According to LDA, N1 S1 Y1 Zn1 (R-3m, rhombohedral) (remark: doubtful: it includes the strain energy of another functional's geometry) has an enthalpy of formation of -1.06 eV/atom.

At the r²SCAN+rVV10 level, Pt1 S3 Se3 Zr2 (P3m1, trigonal) (remark: doubtful: it includes the strain energy of another functional's geometry) shows an enthalpy of formation of -1.29 eV/atom.

According to HSE06, In1 N3 Sc1 Y1 (Imm2, orthorhombic) has an enthalpy of formation of -1.22 eV/atom.

According to vdW-DF3-opt1, Ag1 In1 S3 Zn1 (Cm, monoclinic) has an enthalpy of formation of -0.62 eV/atom.

According to r²SCAN+rVV10, Bi1 Br2 H1 (P63/mmc, hexagonal) has an enthalpy of formation of -0.52 eV/atom.

At the MS2 level, Mg4 S3 Te1 (P-43m, cubic) (remark: doubtful: it includes the strain energy of another functional's geometry) shows an enthalpy of formation of -1.38 eV/atom.

According to PET-OMat-S (machine-learned potential), In1 Mn2 Sn1 (P4/mmm, tetragonal) (remark: not the ground state) has an enthalpy of formation of 0.21 eV/atom.

At the PBEsol level, Cu2 Ge1 Se2 Te2 Zn1 (P1, triclinic) shows an enthalpy of formation of -0.23 eV/atom.